BEEF-vdW gives orthorhombic CoHf$_2$IrLa (space group Cmcm, #63) an electronic density of states near the Fermi level (within about 0.2 eV) of 0.890 states/eV per atom.

MACE-MPA-0 (machine-learned potential) predicts that CuAgZnSiSTe3 (space group P1) (-1.6% biaxial strain in the (001) plane) (remark: without LO-TO splitting) has an ω$_{max}$(Γ) of 384 1/cm.

rVV10 gives rhombohedral BiInS$_6$Sb$_2$ (space group R3m, #160) a lowest optical-branch frequency at the BZ center (negative for an imaginary mode) of 20.34 1/cm.

MS-PBEl predicts that LuScTi4Co6 (space group I4/mmm) (remark: doubtful: it includes the strain energy of another functional's geometry) has a formation energy of -0.47 eV/atom.

MACE-MPA-0+D3(BJ) (machine-learned potential) predicts that zinc-blende AlAs (space group F$\bar{4}$3m, #216) (biaxially strained by +2% in the (111) plane, cell otherwise fixed) has a strain energy per atom of 11.78 meV atom⁻¹ and a direction-averaged in-plane stress σ$_{ip}$ (positive for tension) of 3.961 GPa.

hybrid DFT (HSE06) predicts that rhombohedral BaCu$_2$In (space group R$\bar{3}$m, #166) (remark: without LO-TO splitting) has an ω$_{max}$(Γ) of 182 1/cm.

DFT (PBEsol) predicts that orthorhombic S$_3$Sc$_2$ (space group Pbcn, #60) has a lowest optical-branch frequency at the BZ center (negative for an imaginary mode) of 41.78 1/cm.

DFT (r2SCAN) predicts that Al3GaPAsSb2 (space group Amm2) has a lowest optical-branch frequency at the BZ center (negative for an imaginary mode) of 57.65 1/cm.

hybrid DFT (HSE06) gives ZnIn2SnN4 (space group I-4) (on the lattice of ZnGa2SnN4) a calculated band gap of 1.33 eV.

GW (G0W0@r2SCAN) predicts that Ruddlesden–Popper O$_7$Sr$_3$Ti$_2$ (space group I4/mmm, #139) (+2.25% shear, axes [100] and [001]) has a calculated direct band gap of 3.965 eV.

rev-vdW-DF2 predicts that monoclinic Cu$_2$S$_2$SeSnTeZn (space group Cm, #8) (remark: doubtful: it includes the strain energy of another functional's geometry) has a Cu$_2$ZnSnS$_2$Se$_2$–Cu$_2$ZnSnS$_2$Te$_2$ mixing energy (Fmm2 endmembers as reference) of 1.525 meV atom⁻¹.

SCAN+rVV10 predicts that rhombohedral CN$_3$Zr$_4$ (space group R$\bar{3}$m, #166) (+4.5% shear, axes [0001] and [1$\bar{1}$00]) has an electronic density of states near the Fermi level (within about 0.2 eV) of 0.287 states/eV per atom.

hybrid DFT (HSE06) gives trigonal BaBiO$_6$Pt (space group P312, #149) (uniaxial strain ε = +0.5% along [11$\bar{2}$0]) (remark: doubtful: the cells may differ in a second way, such as a distortion that only some of them made, so their differences needn't come from the stated change) an electronic density of states near the Fermi level (within about 0.2 eV) of 0.497 states/eV per atom, a strain energy per atom of -3.616 meV atom⁻¹ and a uniaxial stress (tension positive) of 0.883 GPa.

r2SCAN+SOC predicts that LuTiSi (space group P4/nmm) (on the lattice of LuTiGe) has an electronic density of states near the Fermi level (within about 0.2 eV) of 0.785 states/eV per atom.

hybrid DFT (HSE06) gives orthorhombic CoSi$_2$ (space group Cmce, #64) a calculated band gap of 0.00 eV.

MACE-MPA-0 (machine-learned potential) gives ZrNbMoCu (space group F-43m) a formation energy of 0.02 eV/atom.

r2SCAN+D3(BJ)-ATM gives monoclinic Ba$_2$LaO$_6$Sb (space group C2/m, #12) a formation energy of -2.91 eV/atom.

hybrid DFT (HSE06) predicts that Mg3WP3 (space group Cmcm) has an electronic density of states near the Fermi level (within about 0.4 eV) of 0.196 states/eV per atom.

GFN1-xTB (tight binding) predicts that Ti3N (space group R-3c) has a mean atomic volume of 13.7 Å3/atom.

DFT (r2SCAN) gives monoclinic C$_3$Mg$_2$N$_6$Zn (space group C2/m, #12) (at 8 GPa) a calculated band gap of 3.51 eV.

DFT (r2SCAN) predicts that monoclinic ClI$_2$In$_2$Na (space group C2/c, #15) has a direction-averaged optical dielectric constant of 5.778 and a mean long-wavelength refractive index of 2.404.

SevenNet-0 (machine-learned potential) gives AgAuSn (space group F-43m) a formation energy of -0.11 eV/atom.

DFT (PBEsol) predicts that tetragonal Al$_2$LiY$_3$ (space group P4/mmm, #123) (remark: without LO-TO splitting) has an ω$_{max}$(Γ) of 305 1/cm.

DFT (PBEsol) predicts that tetragonal CuPd$_5$V$_2$ (space group I4/mmm, #139) has a polycrystalline longitudinal sound velocity of 5.347 km s⁻¹, an aggregate shear-wave velocity V$_S$ of 2.663 km s⁻¹ and a Debye temperature derived from elastic moduli of 371.4 K.